DFT results

aqueous [Fe(C2H3N3)2(OH)(H2O)3]²⁺, octahedral, sextet, ligand bound by 2 ring N, protonated at ring N ×2; ligand, in any protonation state: 1,2,4-triazole | ωB97M-V/SMD//B3LYP-D4 with no outer waters | intrinsic atomic orbital charge on Fe: 1.88 e | mean intrinsic atomic orbital charge per 1,2,4-triazole ligand: 0.20 e | intrinsic atomic orbital charge on the hydroxide ligand: -0.56 e | mean intrinsic atomic orbital charge per water ligand: 0.10 e | intrinsic atomic orbital charge on the most positive H: 0.443 e | spin population on Fe: 4.29
[Fe(C<sub>10</sub>H<sub>12</sub>N<sub>2</sub>O<sub>8</sub>)(OH)]²⁻(aq), distorted pentagonal bipyramidal, sextet, ligand bound by 2 amine N and 4 carboxyl O; ligand, in any protonation state: ethylenediaminetetraacetate | ωB97M-V/SMD//B3LYP-D4 with no outer waters | intrinsic atomic orbital charge on Fe: 1.83 e | intrinsic atomic orbital charge on the ethylenediaminetetraacetate ligand: -3.13 e | intrinsic atomic orbital charge on the hydroxide ligand: -0.70 e | intrinsic atomic orbital charge on the most positive H: 0.368 e | spin population on Fe: 4.27